gaseous SbOF2, name: difluorooxoantimony by binary-encounter-Bethe (BEB) theory on Hartree-Fock orbitals with an ωB97M-V threshold (remark: not checked against measurements) -> total electron-impact ionization cross section at 100 eV 6.26 Å², total electron-impact ionization cross section at 200 eV 5.54 Å², total electron-impact ionization cross section at 500 eV 3.55 Å², total electron-impact ionization cross section at 1000 eV 2.23 Å²
reaction Rh(cod)(Cp)* + O* → Rh(cyclo[CH2CH2CHCHCH2CHCHCH])(Cp)* + OH* on Rh(111) precovered with 7.6 O per nm², 1.57 nm² cell, cod: 1,5-cyclooctadiene by harmonic transition-state theory on r²SCAN+rVV10//rev-vdW-DF2 (remark: the same calculation in rev-vdW-DF2 missed its lab check on clean surfaces' barriers; the layer rearranges into a higher form than its reference, and a lower one may exist; the search may have missed a lower arrangement of the layer; the slab's lower magnetic state isn't used; may be too fast, as any rise to the separated fragments isn't counted) -> log10 of the forward rate constant in s⁻¹ at 200 °C, per site at unit coverages 4.4, log10 of the forward rate constant in s⁻¹ at 300 °C, per site at unit coverages 6.0, log10 of the forward rate constant in s⁻¹ at 400 °C, per site at unit coverages 7.1
In-Ga-Zn oxide (amorphous, 3:2:1 metal atomic ratio), O atom (bonded to 1 In, 1 Ga and 1 Zn; 2.90 Å from the defect) at an O vacancy (charge 0; the missing O was bonded to 2 In and 2 Ga; nearest metals In at 2.1 Å, In at 2.1 Å, Ga at 2.1 Å, Ga at 2.4 Å and In at 3.5 Å) by DFT-r2SCAN (remark: not checked against measurements; a learned potential made the glass; with the core hole its sign may differ) -> O 1s binding energy shift in the initial-state approximation, relative to the O mean in the pristine film -0.18 eV, initial-state oxygen 1s core-electron binding energy minus that of the same atom without the defect 0.07 eV
one titanium atom on an unsupported, defect-free monolayer of GaSe, adatom at its binding site by r²SCAN+rVV10 -> Q<sub>B</sub>(Ti) 0.69 e, Hirshfeld spin moment of Ti 2.89 μB, total magnetisation 4 μB, nearest-neighbour Ti–Se distance 2.78 Å
hexagonal YAl<sub>3</sub> (P6<sub>3</sub>/mmc, No. 194) by PBEsol + defect scattering theory (remark: not checked against measurements; this defect holds the excess only above a site fraction of about 4e-10 at 400 °C) -> residual resistivity per at.% excess Y in the dilute limit, with Y_Al antisite defects 46.9 μΩ·cm
orthorhombic platinum digermanide (Pnnm, No. 58), structure optimized with r2SCAN, axes chosen so that b > a > c by DFT-r2SCAN -> ballistic-limit conductance per cross-sectional area, current crossing the (001) plane 0.413 ×10¹⁵ S/m², ballistic-limit conductance per cross-sectional area, current crossing the (100) plane 0.379 ×10¹⁵ S/m², ballistic-limit conductance per cross-sectional area, current crossing the (010) plane 0.496 ×10¹⁵ S/m², ballistic-limit conductance per cross-sectional area, current crossing the (110) plane 0.459 ×10¹⁵ S/m², ballistic-limit conductance per cross-sectional area, current crossing the (101) plane 0.410 ×10¹⁵ S/m², ballistic-limit conductance per cross-sectional area, current crossing the (011) plane 0.432 ×10¹⁵ S/m²
In-Ga-Zn oxide (amorphous, 3:1:1 metal atomic ratio), O atom (bonded to 3 In and 1 Zn; to 2 In and 1 Zn without the defect; 1.91 Å from the defect) at an O vacancy holding one H (charge -1; as H on metal; the missing O was bonded to 2 In and 1 Zn; nearest metals In at 1.6 Å, In at 2.1 Å, In at 2.2 Å, Zn at 2.6 Å and Zn at 3.1 Å) by DFT-r2SCAN (remark: such values missed their lab check; a learned potential made the glass; it may ionize in a larger cell; metals trap two of the electrons, and in HSE06 such forms are almost never as stable as charge +1) -> oxygen-17 quadrupolar coupling C_Q 3.70 MHz, η<sub>Q</sub> 0.48
gas-phase dissociative electron attachment e⁻ + TiCl3(OMe) → TiCl2(OMe) + Cl⁻ by CCSD(T)//ωB97X-D3(BJ) (remark: not checked against measurements; some of this molecule's thresholds have a large triples correction) -> 0 K thermochemical limit for the reaction 0.58 eV
gas-phase abstraction Ru(acac)2(CO)2 + H → Ru(CH3C(O)CHC(CH2)O)(acac)(CO)2 + H2, acac: acetylacetonate by ωB97X-D3(BJ) -> entropy of activation at 298 K with respect to the free reactants (doublet channel, 1 bar standard state) -95.2 J/(mol K), ZPE contribution to ΔH‡ relative to the separated reactants on the doublet surface -6.3 kJ mol⁻¹
SiBrCH<sub>3</sub>* → CH<sub>3</sub>* + SiBr* on Si-terminated C54-TiSi<sub>2</sub>(111) by optB88-vdW//rev-vdW-DF2 (remark: the same calculation in rev-vdW-DF2 missed its lab check) -> energy barrier for the surface reaction from the adsorbed initial state 1.36 eV
β-trisilicon tetranitride, substitutional Bi on the Si site, total magnetic moment 0 μB for q = +1 and 1 μB for q = 0 by DD-r²SCAN (remark: one charge is never the lowest (negative U); such values missed their lab check) -> classical (Franck-Condon) emission energy for radiative electron capture at charge +1 3.34 eV, vertical photoionisation energy for electron release from charge state 0 5.18 eV, classical (Franck-Condon) emission energy for radiative hole capture at charge 0 1.77 eV, vertical photoionisation energy for hole release from charge state +1 3.62 eV
reduced-density amorphous InGaZnO<sub>4</sub> (ρ = 5.53 g cm⁻³), O atom (bonded to 1 Ga and 2 Zn; 3.14 Å from the defect) at interstitial H (charge -1; as a hydroxyl; nearest metals Zn at 2.4 Å, Zn at 2.5 Å, Zn at 2.6 Å, In at 3.3 Å and Ga at 3.4 Å) by LAK on r²SCAN geometries (remark: such values missed their lab check; a learned potential made the glass; it may ionize in a larger cell; metals trap two of the electrons, and in HSE06 such forms are almost never as stable as charge +1; includes a lasting rearrangement of the glass; the sign means little, as η is near 1) -> oxygen-17 quadrupolar coupling C_Q -4.51 MHz
the gas-phase dissociative ionization e⁻ + W(C2Me2)(CO)4 → W(CO)4⁺ + MeC≡CMe + 2 e⁻, C2Me2: 2-butyne by B2GP-PLYP-D3(BJ)//ωB97X-D3(BJ) (remark: not checked against measurements) -> 0 K thermochemical limit for the reaction 10.83 eV
the aqueous cleavage of the Si-O bond of Si(CH3)(OH)2-OSiH3 (a cluster model of a low-k organosilicate) by water (helped by ethylenediamine), 3 further explicit waters, etchant at 1 mol/L, associative path by LC-ωPBE-D3(BJ)/SMD//B3LYP-D4 (remark: this method missed its lab check; the change with temperature is unreliable) -> log10 k (Eyring, per bond, k in s⁻¹, 80 °C, 1 M etchant) 2.0
o-Hf<sub>0.5</sub>Zr<sub>0.5</sub>O<sub>2</sub> (Pca2₁, polar) with 1.56% of O sites vacant and uncompensated, lattice-matched to the polar phase's (001) plane under -2% biaxial strain, own minimum-energy orientation, cation disorder from a single Hf<sub>16</sub>Zr<sub>16</sub>O<sub>63</sub> SQS by r²SCAN+rVV10 (remark: not checked against measurements) -> total energy difference with respect to the Pca2_1 ferroelectric film -22.1 meV per formula unit
methylated amorphous SiO2 (a model of SiOCH), with 2.8 Si-CH3 and 1.4 OH per nm², reaction OH* + triazole → C2H2N3* + H2O (triazole = 1,2,4-triazole), 1.45 nm² cell by optB88-vdW//r²SCAN+rVV10 (remark: not checked against measurements; one patch of a glass that a learned potential made; the slab may have a lower form) -> E(adsorbed products) − E(separated reactants) 0.15 eV, reaction energy to the fully separated products, referenced to the separated reactants 0.35 eV, energy of desorption of the volatile product 0.20 eV
gaseous SiCl2(OH), name: dichloro(hydroxo)silicon by ωB97M-V without VV10//ωB97X-D3(BJ) -> μ 1.83 D
gaseous SnMe(OMe)3⁻, doublet, anion of: trimethoxo(methyl)tin by ωB97X-D3(BJ) -> E<sub>ZPE</sub> 4.292 eV
romarchite (stannous oxide), vacancy on the O sublattice, charge 0, atom: Sn with 3 O at 2.23 to 2.26 Å, 2.2 Å from the defect by PBEsol ΔSCF on r²SCAN geometries (remark: such values missed their lab check, which had only other elements) -> Sn 3d XPS chemical shift relative to the defect-free host -0.38 eV
HCl-induced Zr–N bond rupture in the oxidized zirconium nitride surface model Zr(OH)<sub>3</sub>-NH<sub>2</sub> under aqueous conditions, 3 additional explicit water molecules, 1 M preassociated etchant, incoming ligand binds to the metal first by ωB97M-V/SMD//B3LYP-D4 (remark: this method missed its lab check; the metal has fewer neighbors than in many solids, so may react far more easily than its film; the metal may hold too few waters; ωB97M-V's barriers on metals are below measured ones) -> electronic part (gas phase) of the Gibbs activation barrier at 25 °C 4.5 kJ mol⁻¹, continuum solvation contribution to the Gibbs energy of activation at 25 °C 49.2 kJ mol⁻¹, ΔZPE‡ at 25 °C 2.4 kJ mol⁻¹, thermal contribution to the activation enthalpy (excluding zero-point energy) at 25 °C -2.4 kJ mol⁻¹, ΔG‡ − ΔH‡ at 25 °C (entropic term, −TΔS‡) 4.8 kJ mol⁻¹
tetragonal vanadium trialuminide (I4/mmm, No. 139), 0.2 at% V above stoichiometry, D0_22 (tI8) polymorph by PBEsol + dilute-defect thermodynamics (remark: the same calculation in r2SCAN missed its lab check on diffusion in compounds; a lower path may exist) -> E<sub>a</sub>,eff for Al_i-mediated diffusion along [001] at 300 °C (formation + migration) 6.30 eV, apparent activation energy for diffusion parallel to c by the V interstitial mechanism at 300 °C, formation and migration energies combined 5.92 eV
56° asymmetrical (5 -1 2)/(2 -1 -1) grain boundary of TiSi (FeB structure) by DFT-r2SCAN (remark: not checked against measurements; a lower structure may exist) -> grain-boundary energy γ<sub>GB</sub> 1.59 J/m^2
gas-phase dissociative electron attachment e⁻ + TiCl2(NEt2) → TiCl(NEt2)⁻ (rearranged) + Cl by B2GP-PLYP-D3(BJ)//ωB97X-D3(BJ) (remark: not checked against measurements; spin-contaminated) -> 0 K thermochemical limit for the reaction 4.44 eV
polar orthorhombic (Pca21) Hf0.5Zr0.5O2 with Ti on 6.25% of the cation sites, (001) film at -2% biaxial strain, one quasi-random Hf15Zr15Ti2O64 cell, uniform polarization reversal with the polar and spacer layers swapping roles by DFT-r2SCAN (remark: the same calculation in r2SCAN+rVV10 missed its lab check; real films switch at far lower fields) -> theoretical intrinsic coercivity from the steepest slope of the polarization-reversal path, forward 15.4 MV/cm, homogeneous-switching coercive field from the path's steepest slope, backward 15.6 MV/cm